Calculated properties

HSE06 gives a N-for-O substitution in baddeleyite (zirconium(IV) oxide) (charge 0, spin 1/2, on the O site with 3 Zr at a mean 2.09 Å, about C1 symmetry, nucleus: Zr with 6 O at 2.04 to 2.27 Å and 1 N at 2.20 Å, 2.2 Å from the atom with the most spin) (remark: this charge is never the stable one; the isotropic part is numerically unsure by about 3 MHz; the isotropic part lacks core polarization) a principal ⁹¹Zr hyperfine value (smallest in size) of 8.60 MHz, a principal ⁹¹Zr hyperfine value (middle in size) of 9.69 MHz and a principal ⁹¹Zr hyperfine value (largest in size) of 10.8 MHz.